Calculated properties

| Formula | Space group | Method | Adsorption energy of F by HSE06+D4 [eV] |
|---|---|---|---|
| Ga2Sr3O6(001) surface | I4/mmm | the study of adsorption in HSE06+D4 (starting from r²SCAN's structures) | 1.39 |